DFT results

We ran r²SCAN+rVV10 on the reaction HfCp(NMe2)3 → C11H22HfN3* + H* (by C-H scission, on the surface's metal atoms; HfCp(NMe2)3 = (cyclopentadienyl)tris(dimethylamido)hafnium) on bare cubic TaN(100), distorted (1.54 nm² cell) (remark: a structure isn't fully relaxed; the ideal slab's distortion is peculiar to this cell) and found that its dTS(C–H) of the bond cleaved in the reaction is 1.61 Å and its lower bound on the magnitude of the imaginary vibrational frequency at the transition state is 1045 1/cm.